1. the gas-phase ion-pair formation e⁻ + CoOCl2 → CoCl2⁺ + O⁻ + e⁻: ωB97M-V//ωB97X-D3(BJ) (remark: not checked against measurements; unsure, as CCSD(T) disagrees) thermodynamic threshold energy at 0 K 10.65 eV
2. Pd adatom on Pd(100): transition-state theory on RPBE with PBEsol's prefactor (remark: the same calculation in r2SCAN+rVV10 missed its lab check on barriers; the slab's magnetism may be an artefact; the prefactor is assumed, and may be tenfold off) exchange frequency per pathway with a surface atom at 25 °C 0.016 s⁻¹, exchange frequency per pathway with a surface atom at 100 °C 12 s⁻¹, exchange frequency per pathway with a surface atom at 250 °C 22000 s⁻¹, exchange frequency per pathway with a surface atom at 400 °C 1.4e+06 s⁻¹